SbSBr (antimony sulfide bromide) in C2/m, no. 12, neutral Sb antisite on the S site, 36-site supercell, all Δμ = 0 relative to the elemental phases by r²SCAN+D3(BJ) -> formation energy 1.96 eV
CsRbNbCl4Br2 in I-4m2 by PET-OMat-S (machine-learned potential) -> V/N 34.1 Å³ per atom
BaPdSe2 in Cmcm, no. 63 by PET-OMat-S+D3(BJ) (machine-learned potential) -> bulk modulus B_0 40 GPa
Zr3Pd2Al in P4/mmm, no. 123, (110)-oriented surface, 8.5 Å thick film by DFT (r2SCAN) (remark: doubtful: it includes the strain energy of another functional's geometry) -> surface energy per unit area 1.60 J/m²